r2SCAN meta-GGA run on Ti2Cr2C3 in C2/m finished: mean Ti Bader volume = 8.9 Å³, mean Cr Bader volume = 10.7 Å³, mean C Bader volume = 11.4 Å³